First-principles data

At the r²SCAN+D3(BJ) level, C8H12S4 [P-1, triclinic] (at 1.5 GPa) (remark: doubtful) shows an electron band mass of 1.87 mₑ. According to rev-vdW-DF2, V2Te9 (vanadium telluride) [C2/c, monoclinic] has a mean density of states in a window of roughly ±0.4 eV centred on E_F of 0.459 states/eV per atom. According to HSE06 hybrid DFT, P3Cl14Br [I4/m, tetragonal] (-3% uniaxial strain along [110]) has a mean atomic volume of 28.3 A^3/atom. According to HSE06 hybrid DFT, Cr2NiAu [P4/mmm] (remark: doubtful) has a mean atomic volume of 15.3 A^3/atom. According to HSE06+D3, PdS2Br6 [P-1, triclinic] (remark: doubtful: it relaxed to a cell whose proportions differ from the given one's by over 8%) has a B_0 of 9 GPa. At the PET-MAD-S 1.6 (machine-learned potential) level, Ba2Li2STeF2 [P4mm] shows a min. optical phonon freq. at Γ (imag. as negative) of 71.08 1/cm. At the PET-OMAD-S (machine-learned potential) level, GeSiO4 [I4_1md, tetragonal] (-1.5% biaxial strain in the (001) plane) shows a mean atomic volume of 8.4 A^3/atom. At the HSE06 hybrid DFT level, CsRbAg2SSe [Amm2, orthorhombic] shows a mean atomic volume of 38.2 A^3/atom. According to SCAN+rVV10, BaPbTaNbO6 [F-43m, cubic] has a mean density of states in a window of roughly ±0.2 eV centred on E_F of 0.325 states/eV per atom. At the GGA-PBEsol level, In2Ga3As3Sb2 [R3m, rhombohedral] (+1.5% uniaxial strain along [0001], other dimensions held) shows a strain energy of 1.959 meV/atom and a uniaxial stress σ (positive in tension) of 1.608 GPa. According to SevenNet-l3i5 (machine-learned potential), Co6BSnPb [F-43m] has a mean atomic volume of 12.3 A^3/atom. At the PET-OMAD-S (machine-learned potential) level, CrB-type ScSi [Cmcm, orthorhombic] shows a mean atomic volume of 17.6 A^3/atom. According to HSE06+D3, C6H4F4Br2As2 [P-1, triclinic] has a calculated bandgap of 2.86 eV. According to GGA-PBEsol, ZnSnSb2 (zinc tin antimonide) [I-42d, tetragonal] (+3% uniaxial strain along [100]) has a mean atomic volume of 31.4 A^3/atom. At the r2SCAN meta-GGA level, VAu7 [I4/mmm] shows a mean atomic volume of 17.3 A^3/atom. At the optPBE-vdW level, Mg2CoCuO6 (magnesium cobalt copper oxide) [R3, rhombohedral] (on the lattice of Mg2IrCuO6) shows a net spin moment of 0.30 Bohr magnetons per atom.